Simulation summary

formula; system; functional; remark; Al 2p3/2 core-electron binding energy (CEBE) from the adsorbate-free substrate's vacuum level on a scale anchored to one measured line [eV]
bare α-Al2O3(0001); "surface Al atom (bonded to 3 O, and to O of the adsorbate; 0.5 Å above the adsorbate-free surface's top heavy atom) beside intact adsorbed hexafluoroacetylacetone (enol), coverage 0.73 per nm²"; HSE06 ΔSCF on r2SCAN+rVV10 geometries; "its lab check passed, but had no case like this; its calibration, in a metal, may not carry over; at best metastable, as a reacted form is lower; a bond of the surface opens"; 78.96